First-principles data

compound	symmetry	method	result
La1 Mg11 Pd1	No. 12	DFT (r2SCAN)	heat of formation -0.2 eV atom⁻¹
Ba3 O6 Sb1	No. 14	DFT (r2SCAN)	bulk modulus B0 92 GPa
Ba(AsF6)2	P1	hybrid DFT (HSE06)	theoretical band gap 8.1 eV
Cr2 O14 P4 Sr1	No. 2	hybrid DFT (HSE06)	theoretical direct gap Eg^dir 4.68 eV
As1 Li2 Rb1 S4	No. 121	r²SCAN shifted to the HSE06 gap	direct absorption edge (α = 1 μm⁻¹) 3.73 eV; theoretical E_onset − Eg 0.70 eV; direct absorption edge (α = 10 μm⁻¹) 4.27 eV; linear absorption coefficient (direct transitions, 589 nm) 0.00 per μm; photovoltaic efficiency limit of a 0.5 μm film from direct optical transitions 0.9 %
Cu2 Ge1 Se4	No. 121	DFT (r2SCAN)	mean atomic volume 23 A^3/atom
Br5 C1 K2 O1 Os1	No. 62	r²SCAN+rVV10	electron m* (∥ b) 13 m_0
Ga2 Nb1 V1	No. 123	DFT (r2SCAN)	spectral width of the hyperbolic regime 0.00 eV; average interband dielectric loss factor ε″ over the 800–2500 nm band 46
O2 Rb3 Tl1	No. 59	r²SCAN+rVV10 shifted to the HSE06 gap	n(0) 2.01; optical permittivity ε_opt 4.04; index of refraction n for 589 nm light 1.86; birefringence in the long-wavelength limit 0.054; birefringence value (Δn) at λ = 589 nm 0.956; direct absorption edge (α = 1 μm⁻¹) 1.71 eV
Tl2Mn2InSe6	C2/m	hybrid DFT (HSE06)	theoretical band gap 0.0 eV
B1 Ca3 O3 Sb1	No. 194	DFT (r2SCAN)	average Bader volume of Ca 13.6 Å^3; average Bader volume of Sb 57.5 Å^3; average Bader volume of B 1.6 Å^3; average Bader volume of O 15.2 Å^3
Fe4Rh4Pt5	I4/m	DFT (r2SCAN)	shortest Fe–Pt bond length 2.61 Å; shortest Fe–Rh bond length 2.64 Å
Al1 Fr1 S2	No. 15	r²SCAN+rVV10	heat of formation -1.5 eV atom⁻¹
Br6 K1 Rb5	No. 12	r²SCAN+rVV10	theoretical band gap 4.9 eV
Pd1 Rh1 Ti1 Zn1	No. 119	DFT (r2SCAN)	R(450 nm) 52 %; R(550 nm) 52 %; R(633 nm) 53 %; R(650 nm) 54 %
Ba1 O6 Sr2 W1	No. 14	r²SCAN shifted to the HSE06 gap	principal refractive index at 589 nm (axis inclined 16° to c) 2.03; refractive index at 589 nm in a direction 18° from the a axis 2.05; refractive index along the b axis at 589 nm 2.06